amorphous form of InGaZnO4, O atom (bonded to 1 Ga and 3 Zn; 2.98 Å from the defect) at an O vacancy (charge +2; the missing O was bonded to 1 In, 1 Ga and 2 Zn; nearest metals Zn at 1.9 Å, Ga at 2.1 Å, Zn at 2.5 Å, In at 3.0 Å and Ga at 3.1 Å) by r2SCAN (remark: not checked against measurements; a learned potential made the glass; without the cell's charged background, about 0.2 eV higher per unit of positive charge; with the core hole its sign may differ) -> initial-state O 1s binding-energy shift (relative to its element's mean in the defect-free film) 1.43 eV, initial-state O 1s binding-energy shift (relative to the same atom without the defect) 0.65 eV